We ran rVV10 on C4H4As8 (space group P2_1/c, monoclinic) and found that its hole conductivity effective mass (directional harmonic mean) is 0.964 m_e. When BaSiO3 (space group P212121) (-2.4% biaxial strain in the (001) plane) is calculated with SCAN0, the onset energy of strong light absorption (abs. coeff. 10/μm) is 8.530 eV, the 589 nm reflectivity is 5.834 %, the real part of the complex refractive index at 589 nm is 1.637, the optical extinction coefficient at a wavelength of 589 nm is 0.000, the real part of the complex refractive index at 193 nm is 1.779 and the optical extinction coefficient at a wavelength of 193 nm is 0.000. In the lab, unstrained BaSiO3 (P212121) shows a refractive index of 1.67.